Computed values

Compound & System & Method & Remark & Arrhenius activation energy E$_a$ with the adsorbed state as initial state, T = 250 °C [eV] & log10[k(250 °C)/s⁻¹] for the adsorbed precursor state reacting & log10 of the back-reaction rate constant in s⁻¹ at 250 °C & log10 of the reaction probability per impingement at T = 250 °C \\
\hline
amorphous SiO$_2$ surface bearing 4.1 OH groups per nm² & reaction O-H* + Ru(EtCp)2 → O-Ru(EtCp)* + EtCpH (Ru(EtCp)2 = bis(ethylcyclopentadienyl)ruthenium) at a full inhibitor layer of pivalic acid (bound by tBuCOOH + OH* → C5H9O2* + H2O; 2.8 per nm²), 1.45 nm² periodic slab, gas held at 10 Pa & transition-state theory on ωB97M-V//r2SCAN+rVV10 & not checked against measurements; one patch of a glass that a learned potential made; the slab has a lower form; with estimated vibrations & 3.53 & -23.0 & 5.6 & -34.5 \\